First-principles data

| Compound | Space group | Case | Functional | Remark | Energy relative to the Immm order [meV/atom] |
|---|---|---|---|---|---|
| ordered Ge0.75Si0.25O2 | Pmmm | - | r²SCAN | - | 9.277 |
| ordered Sn0.75Si0.25O2 | Cmmm | Pmmm ordering, 50% unlike pairs | WC | doubtful: it includes the strain energy of another functional's geometry | -15.64 |
| ordered Ge0.25Si0.75O2 | Pmmm | - | PW91 | doubtful: it includes the strain energy of another functional's geometry | 7.197 |
| ordered Hf0.75Ti0.25O2 | Cmmm | - | DFT-LDA | - | -0.418 |
| ordered Sn0.75Ge0.25O2 | Pmm2 | - | GGA-PBEsol | - | 7.354 |